Computed values

amorphous InGaZnO4 of low density (5.53 g/cm³), O atom (bonded to 2 In and 1 Zn; 3.18 Å from the defect) at interstitial H (charge +1; as a hydroxyl; nearest metals In at 2.6 Å, Ga at 2.6 Å, In at 3.0 Å, Ga at 3.0 Å and Zn at 3.5 Å); HSE06 on r²SCAN geometries (remark: such values missed their lab check; a learned potential made the glass; includes a lasting rearrangement of the glass); quadrupole coupling C_Q of ¹⁷O 5.82 MHz